Simulation summary

When the (100) surface plane of orthorhombic BeP2O6 [C222_1] (outermost layer a half-occupied layer of O, subsurface a half-occupied layer of P, 2 O, a half-occupied layer of O and Be2P, from the bulk band edges) is calculated with HSE06, the valence band maximum below the vacuum level is 9.8 eV.
We ran r²SCAN on the (20-1) surface plane of monoclinic GaAlO3 (outermost layer a half-occupied layer of Al, subsurface 2 O, from the bulk band edges) and found that its valence band maximum below the vacuum level is 7.7 eV.
We ran HSE06 on the (010) surface plane of monoclinic BeSiAsP [Cc] (outermost layer SiAs, subsurface BeP, from the bulk band edges) and found that its valence band maximum below the vacuum level is 5.7 eV.
We ran r²SCAN on the (10-14) surface plane of rhombohedral AgInS2 [R-3m] (outermost layer AgInS2, subsurface AgInS2, from the bulk band edges) and found that its valence band maximum below the vacuum level is 5.2 eV.